Computed values

Within r2SCAN, Au substituting for Pt in L12 Fe3Pt in Pm-3m (1 in 8) is found to have an a of 3.748 Å, an avg. dopant–NN distance (12 neighbors) of 2.664 Å and a change in average atomic volume of 0.317 %. Within BEEF-vdW, a S substitutional on Te in ZnY6Te2 in P-62m (1 in every 6 substituted) (remark: doubtful: it includes the strain energy of another functional's geometry) is found to have a substitution energy of -0.17 eV. Within r2SCAN, a neutral Ga vacancy (site 1 of 2) in InGaSb2 in C222 (36-atom cell) is found to have a DOS near E_F (about ±0.4 eV) of 0.401 states/eV per atom. Nb substituting for W in Sr2CaWN4 in Pmn21 (1 in 4) was studied in vdW-DF-C09 (remark: doubtful: the moment doesn't fit the electron count, so bands are partly filled on this k-mesh), where its net spin magnetisation per cell equals 0.647 μB and its max. atomic spin moment m_s equals 0.208 μB. the BiZrHfSb (11-20) surface in P-3m1 (slab thickness = 8.2 Å) was studied in LDA (remark: doubtful: it includes the strain energy of another functional's geometry), where its E_surf equals 1.33 J/m^2. A Si substitutional on B (site 2 of 2) in Al2B3N5 in I-4m2 (with 16.7% silicon) was studied in HSE06, where its computed largest energy gap near the Fermi level equals 3.544 eV and its computed energy separation between the highest filled and lowest empty states equals 0.000 eV. Within vdW-DF3-opt1, L12 TiPd3 in Pm-3m is found to have a DOS near E_F (about ±0.4 eV) of 0.859 states/eV per atom. Within r2SCAN, a Fe substitutional on Ga (next to 4 N) in AlGa2N2P in P3m1 (1 in every 8 substituted) (remark: doubtful: the run may have ended in a false, metastable or unconverged electronic or spin state) is found to have a substitution energy of 1.08 eV. BaTiRhP2 in I-4m2 was studied in r2SCAN, where its DOS near E_F (about ±0.4 eV) equals 0.435 states/eV per atom. Within r2SCAN, Bi2ScSe4Cl in C2/m is found to have a computed bandgap energy of 1.42 eV. Within LDA, the neutral Ag vacancy (site 1 of 2) in Ag2CaTeSe4 in Imma (32-atom cell, chemical potentials of the pure elements) (remark: doubtful: it includes the strain energy of another functional's geometry) is found to have a defect formation energy of 0.76 eV. A Cu substitutional on Mo in hexagonal molybdenum ditelluride (1 in every 8 substituted) was studied in HISS (remark: doubtful), where its net spin magnetisation per cell equals 1 μB and its max. atomic spin moment m_s equals 1.154 μB.